DFT results

Compound & Space group & Case & Theory & Remark & CBM effective mass [m₀] \\
\hline
CsPbBrCl$_{2}$ perovskite & #123 & biaxially strained by -3% in the (100) plane & LDA & - & 0.20 \\
InScO$_{3}$ & #167 & - & PBEsol & - & 0.34 \\
Cd3ZnS3Se & Ima2 & - & PBEsol & - & 0.11 \\
KLaTi$_{2}$O$_{6}$ & #123 & - & LDA & - & 0.58 \\
CdSnMgO3 & Pmm2 & - & PBE & - & 0.40 \\
SnCO4 & R-3m & - & PBEsol & - & 0.53 \\
Zn$_{4}$S$_{3}$O & #8 & - & PBEsol+D3 & - & 0.18 \\
CsMgI3 & P63/mmc & - & r2SCAN & doubtful & 0.59 \\